Crystal; Functional; Surface energy per unit area [J m⁻²]
kyanite-type Al2GeO5(1-10) slab; r2SCAN meta-GGA; 1.44